DFT results

crystal	symmetry	theory	result
BaMn₂Ti₂O₇	Imm2	r2SCAN+U	energy offset ΔE to the next same-spin valence band 0.46 eV
SrSeO4	Cmcm	r²SCAN	B/G ratio 2.39; longitudinal speed of sound 4.48 km/s; transverse sound velocity 2.32 km/s; average speed of sound 2.60 km/s; Debye characteristic temperature 308 K; amorphous limit of the lattice thermal conductivity 0.81 W/mK